Calculated properties

When tetragonal W4Nb3 (I4/mmm) is calculated with r²SCAN+SOC, the DOS within ~0.2 eV of EF is 0.494 states/eV per atom.